DFT results

Compound; Symmetry; System; Functional; Remark; Result
B2 ruthenium aluminide; Pm-3m; neutral interstitial hydrogen atom (H_i), Ru-rich limit, 32-atom supercell; PET-OMat-S (machine-learned potential); -; formation energy 0.3 eV
(100) orthorhombic CsCNS surface; Pnma; 4.0 Å thin film; PBEsol; -; electron affinity 1.5 eV
In2GaAlP4; P3m1; neutral Ga interstitial, 32-atom cell, from the pure elements; r²SCAN; doubtful: it includes the strain energy of another functional's geometry; formation energy 3.1 eV
cubic In3Te4; Fd-3m; neutral interstitial carbon atom (C_i), cell size N_atoms = 28; PBEsol; doubtful: the cells may differ in a second way, such as a distortion that only some of them made, so their differences needn't come from the stated change; density of states within about 0.4 eV of the Fermi level 0.259 states/eV per atom